| crystal | symmetry | system | method | remark | ΔE_sub [eV] |
|---|---|---|---|---|---|
| As8Se3 | R-3m | Cl substituting for Se (6-fold site), 1 in 12 | PET-MAD-S 1.6 (machine-learned potential) | doubtful: it includes the strain energy of another functional's geometry | 0.0 |